DFT results

Q: What does HISS give for an N dangling bond backed by two Si and one Ga, with the N replaced by O, near the Si3N4/polar Al0.25Ga0.75N interfaces (1.3 Å into a-Si3N4 from interface 1, where Si3N4 meets the metal-polar (0001) face of Al0.25Ga0.75N) (remark: one site in one model; not checked against measurements)?
A: The passivation reaction energy (negative if exothermic) exchanging atoms with O2 molecules and N2 molecules (Fermi level at mid-gap of Al0.25Ga0.75N) is -3.45 eV.